When Cs2IrCl4Br2 (space group I4/mmm, #139) is calculated with DFT-LDA, the net moment is 0.11 μB/atom.

We ran DFT (PBEsol) on Hf2MnO3 (space group P-62c, #190) and found that its net moment is 0.54 μB/atom.

We ran DFT-LDA on a (111) film of Mn3Sb (about 9 Å thick, with Fe for the outermost Mn) and found that its net moment is 1.52 μB/atom.

We ran HSE06 hybrid DFT on Ho2Fe6BC3 (space group P-6m2, #187) and found that its net moment is 0.84 μB/atom.

When the (110) surface of PdNiCu (space group I4mm) (5.6 Å film) is calculated with r2SCAN meta-GGA, the net moment is 0.38 μB/atom.

We ran HSE06 hybrid DFT on V2O3 (vanadium sesquioxide) (space group R-3, #148) and found that its net moment is 0.80 μB/atom.

When Sc3Ir2Co(10-10) surface (space group P-3m1, #164) (film thickness 3.9 Å) is calculated with HISS, the net moment is 0.27 μB/atom.

When ErCu2Si2 (space group I4/mmm, #139) is calculated with PBEsol+SOC, the net moment is 0.48 μB/atom.

When TbNiSb2 (space group P4/nmm) is calculated with HSE06 hybrid DFT, the net moment is 1.51 μB/atom.

We ran HSE06 hybrid DFT on MoCoGa (space group I4mm, #107) and found that its net moment is 0.50 μB/atom.

We ran r²SCAN+D3(BJ) on the (11-20) surface of KLiRhF6 (space group P312) (7.8 Å film) and found that its net moment is 0.11 μB/atom.

When the (010) surface of Ba3IrO6 (space group C2/m) (12.0 Å film) is calculated with HISS (remark: not the ground state), the net moment is 0.30 μB/atom.